SnSiO4 in Pc by DFT (PBEsol) → hole mass (harmonic mean over directions) 3.361 m_e